{"formula": "MgAu2O4", "sg": "I41/a", "xc": "B3LYP", "calculated min. direct gap [eV]": 3.31, "calculated Eg (with SOC) [eV]": 3.15, "crystal density [g cm⁻³]": 9.18, "energy above the convex hull of competing phases [meV atom⁻¹]": 42}